DFT results

Crystal, Space group, System, Functional, Remark, Result
m-HfO₂, -, "interstitial Rh, μ_tot(q = +1) = 0 μB, μ_tot(q = 0) = 1 μB", r²SCAN, "one charge is never the lowest (negative U); from an extrapolated curve; such barriers missed their lab check, and real ones can be far lower", classical capture barrier from the configuration-coordinate curves (electron capture at charge +1) 0.03 eV; Marcus capture barrier (electron capture at charge +1) 0.04 eV
beta-Ga₂O₃, C2/m, "interstitial N, M_tot = 1 μ_B at q = 0, M_tot = 0 μ_B at q = -1, metastable state at q = -1", HISS, "the host also self-traps holes; such barriers missed their lab check, and real ones can be far lower", classical capture barrier from the configuration-coordinate curves (hole capture at charge -1) 2.30 eV; Marcus capture barrier (hole capture at charge -1) 1.51 eV
wurtzite GaN, P63mc, "Os on Ga's site, net spin 2 μB at charge +3 and 1 μB at charge +2", r²SCAN, "from an extrapolated curve; such barriers missed their lab check, and real ones can be far lower", classical capture barrier from the configuration-coordinate curves (electron capture at charge +3) 1.98 eV
β-Si₃N₄, P6₃/m, "interstitial H adjacent to C substituting for Si, M_tot = 1 μ_B at q = -2, M_tot = 0 μ_B at q = -3, metastable state at q = -2", HSE06, "one charge is never the lowest (negative U); the carrier changes its orbital on the way; such barriers missed their lab check, and real ones can be far lower", classical capture barrier from the configuration-coordinate curves (electron capture at charge -2) 0.06 eV; Marcus capture barrier (electron capture at charge -2) 0.01 eV; Marcus capture barrier (hole capture at charge -3) 0.26 eV
4H-SiC, P6₃mc, "Pt substituting for Si, Si(h) site, total magnetization 0 μ_B (q = +2) and 1 μ_B (q = +1)", HSE06, "such barriers missed their lab check, and real ones can be far lower", classical capture barrier from the configuration-coordinate curves (hole capture at charge +1) 0.08 eV; Marcus capture barrier (hole capture at charge +1) 0.07 eV
diamond cubic Si, Fd-3m, "vacancy of Si next to a vacancy of Si, net spin 1 μB at charge -1 and 0 μB at charge -2", r²SCAN, "the spin is unsure; may be a broken-symmetry spin state; such barriers missed their lab check, and real ones can be far lower", classical capture barrier from the configuration-coordinate curves (electron capture at charge -1) 0.01 eV; Marcus capture barrier (electron capture at charge -1) 0.00 eV; Marcus capture barrier (hole capture at charge -2) 0.72 eV
InGaZnO₄, P2/m, "Se substituting for O, ordered cation arrangement, at the O site with 1 Ga and 3 In nearest neighbours, mean distance 2.15 Å, net magnetization 1 μB in charge state +1 and 0 μB in charge state 0, metastable structure in charge state +1", DD-r2SCAN, "one charge is never the lowest (negative U); such barriers missed their lab check, and real ones can be far lower", classical capture barrier from the configuration-coordinate curves (electron capture at charge +1) 0.58 eV; Marcus capture barrier (electron capture at charge +1) 0.97 eV; Marcus capture barrier (hole capture at charge 0) 0.05 eV